| compound | space group | case | functional | remark | result |
|---|---|---|---|---|---|
| NaNbS3 | R3c | - | GGA-PBE | - | hole mass (harmonic mean over directions) 0.931 m_e |
| Mg3Zn2O5 | C2/m | - | GGA-PBE | doubtful | hole mass (harmonic mean over directions) 0.996 m_e |
| Mg$_{5}$Zn$_{2}$O$_{7}$ | C2/m | +3% [010] uniaxial strain | r²SCAN | - | hole mass (harmonic mean over directions) 2.097 m_e; energy relative to the unstrained cell 5.351 meV/atom; uniaxial stress, positive in tension 5.788 GPa |
| Re$_{2}$O$_{4}$Cl$_{5}$ | P1 | - | rev-vdW-DF2 | doubtful | hole mass (harmonic mean over directions) 6.303 m_e |